Calculated properties

H/Si(110) surface, H-covered everywhere but the reaction site, reaction C2H4(g) → C2H4* (addition to dangling bonds; one C atom bonds to each site) at two top atoms that face each other across a trough (bare Si and bare Si), 1.25 nm² cell
functional: RPBE//r2SCAN+rVV10
remark: r2SCAN+rVV10 missed its lab check on barriers; the saddle may be that of another motion
surface reaction barrier from the adsorbed reactant, E_act: 0.46 eV
ΔETS with reactants at infinite separation as reference: 0.38 eV
barrier for the reverse reaction: 2.61 eV

slab of Ge(110) whose top-layer atoms are each capped with one H, etch step (*Ge)(*GeH)GeF2 + H2O(g) → (*Ge)GeF2(OH) + *GeH2 (H2O breaking the Ge-Ge chain bond; once the site has reacted with 1 HF), 1.36 nm² cell
functional: RPBE//r2SCAN+rVV10
remark: r2SCAN+rVV10 missed its lab check on barriers
E(TS) − E(adsorbed reactants): 1.77 eV
saddle-point energy relative to the separated-reactant asymptote: 1.73 eV
reverse activation barrier: 0.73 eV

α-cristobalite SiO2(101) with 4.9 single silanols per nm², reaction Ta-O-H* + SiCl4 → Ta-O-SiCl3* + HCl (next cycle's ligand exchange; following O-H* + TaCl5 → O-TaCl4* + HCl and then O-TaCl4* + H2O → O-TaCl3(OH)* + HCl and then O-TaCl3(OH)* + H2O → O-TaCl2(OH)2* + HCl and then O-TaCl2(OH)2* + H2O → O-TaCl(OH)3* + HCl and then O-TaCl(OH)3* + H2O → O-Ta(OH)4* + HCl; the grafted Ta is bonded to one O and one OH of the surface), 1.63 nm² cell
functional: RPBE//r2SCAN+rVV10
remark: r2SCAN+rVV10 missed its lab check on barriers
E(TS) − E(adsorbed reactants): 0.49 eV
saddle-point energy relative to the reactant asymptote: 1.13 eV
backward barrier from an intermediate: 1.09 eV
effective barrier with desorption included (largest climb from any state to a later one along the reaction path): 1.13 eV

β-Si3N4(0001) with 6.0 F and 6.0 NH per nm², ligand transfer F* + SOCl2 → Cl* + SOFCl, which hands Cl to a top Si atom (originally bonded to 3 N and 1 F), 1.50 nm² cell
functional: RPBE//r2SCAN+rVV10
remark: r2SCAN+rVV10 missed its lab check on barriers; a lower path may exist
forward activation barrier starting from the adsorbed reactant: 3.03 eV
saddle-point energy relative to the separated reactants: 3.26 eV
transition-state energy relative to the adsorbed products: 2.27 eV
overall activation energy with desorption included, taken as the largest climb from any state to a later one: 3.26 eV

clean InAs(110), reaction Sb(CH3)3(g) → Sb(CH3)2* + CH3* (dissociative adsorption; Sb(CH3)2 goes to the As atom and CH3 to the In atom) at two bonded surface atoms (bare In and bare As), 1.57 nm² cell
functional: rev-vdW-DF2//r2SCAN+rVV10
remark: r2SCAN+rVV10 missed its lab check on barriers; a higher saddle may lie on the way
surface reaction barrier from the adsorbed reactant, E_act: 1.84 eV
ΔETS with reactants at infinite separation as reference: 1.01 eV
barrier for the reverse reaction: 1.87 eV

hydroxylated bixbyite In2O3(111), with 3.4 bridging OH per nm², reaction O-H* + In(EtCp) → O-In* + EtCpH (first ligand exchange), 1.78 nm² cell
functional: rev-vdW-DF2//r2SCAN+rVV10
remark: r2SCAN+rVV10 missed its lab check on barriers; a higher saddle may lie on the way
surface reaction barrier from the adsorbed reactant, E_act: 1.53 eV
ΔETS with reactants at infinite separation as reference: -0.23 eV
energy barrier of the reverse surface reaction, from adsorbed products: 0.14 eV
overall reaction barrier, maximum energy rise from any state to a subsequent state, including product desorption: 1.93 eV

monoclinic HfO2(001) hydroxylated to 7.6 bridging OH/nm², reaction O-H* + TiCl4 → O-TiCl3* + HCl (first ligand exchange), 1.06 nm² cell
functional: HSE06-D3(BJ)//r2SCAN+rVV10
remark: r2SCAN+rVV10 missed its lab check on barriers; a lower path may exist
E(TS) − E(adsorbed reactants): 1.59 eV
saddle-point energy relative to the reactant asymptote: -0.83 eV
backward barrier from an intermediate: 1.53 eV

chlorinated α-Al2O3(0001) bearing 5.1 nm⁻² terminal Cl and 5.1 nm⁻² bridging OH, reaction O-H* + TiCl4 → O-TiCl3* + HCl (first ligand exchange), 1.37 nm² cell
functional: HSE06-D3(BJ)//r2SCAN+rVV10
remark: r2SCAN+rVV10 missed its lab check on barriers
E(TS) − E(adsorbed reactants): 1.91 eV
saddle-point energy relative to the reactant asymptote: 1.53 eV
barrier of the reverse reaction (largest minimum-to-saddle energy rise): 0.29 eV
effective barrier with desorption included (largest climb from any state to a later one along the reaction path): 1.91 eV

stepped Si(001)-(2×1) with rebonded SB steps, H-terminated except at the reaction site, reaction CH3* + H* → CH4(g) (recombinative desorption) at two neighbouring rebonded atoms at a step's foot (Si-CH3 and Ge-H), 4.73 nm² cell
functional: HSE06-D3(BJ)//r2SCAN+rVV10
remark: r2SCAN+rVV10 missed its lab check on barriers; a state with two lone dangling bonds may have a lower, spin-polarized form
forward reaction barrier, Ea,fwd: 2.75 eV
energy barrier of the reverse surface reaction, from adsorbed products: 1.11 eV